Task: estimate the PBEsol ΔSCF on r2SCAN+rVV10 geometries result for a C atom (bonded to H, O and 2 C) of intact adsorbed AlMe2(OiPr) on OH-terminated m-HfO2(-111) (terminal OH: 2.3 nm⁻², bridging OH: 2.3 nm⁻²) (coverage 0.76 per nm²) (remark: not checked against measurements).
Answer: C 1s core-level shift with respect to C bound to H, O and 2 C in gas-phase dimethylaluminum isopropoxide -0.88 eV